1. wurtzite aluminium nitride, Ca replacing Al complexed with Ca replacing Al, charge -1, spin 1/2, about Cs symmetry, nucleus: N with 2 Al at 1.84 Å and 2 Ca at 2.21 to 2.27 Å, with the most spin: r²SCAN on HSE06 geometries (remark: in a test radical the isotropic part was over 25% off the all-electron value) ¹⁴N isotropic hyperfine coupling constant 37.9 MHz, axial part b of the ¹⁴N hyperfine interaction (A∥ = a_iso + 2b) 34.5 MHz